Calculated properties

ωB97X-D3(BJ) predicts that gaseous Rh(allyl)(CO)3 (name: (allyl)tricarbonylrhodium) has a Hirshfeld charge on the Rh atom of 0.23 e, a Hirshfeld charge on the allyl ligand of -0.10 e, a least positive Hirshfeld charge on one carbonyl ligand of -0.05 e and a most positive Hirshfeld charge on one carbonyl ligand of -0.03 e. ωB97X-D3(BJ) predicts that gaseous RhH(CO)2⁻ (doublet, anion of: dicarbonylhydridorhodium) has a Hirshfeld charge on the Rh atom of -0.16 e, a Hirshfeld charge on the H atom of -0.25 e, a least positive Hirshfeld charge on one carbonyl ligand of -0.32 e, a most positive Hirshfeld charge on one carbonyl ligand of -0.27 e, a Hirshfeld spin population on the Rh atom of 0.66 and a Hirshfeld spin population on the H atom of 0.06. ωB97X-D3(BJ) gives gaseous RhBr(CO)3⁺ (doublet, cation of: bromotricarbonylrhodium) a Hirshfeld charge on the Rh atom of 0.45 e, a Hirshfeld charge on the Br atom of -0.02 e, a Hirshfeld charge on each carbonyl ligand of 0.19 e, a Hirshfeld spin population on the Rh atom of 0.76, a Hirshfeld spin population on the Br atom of 0.22 and a Hirshfeld spin population on each carbonyl ligand of 0.02.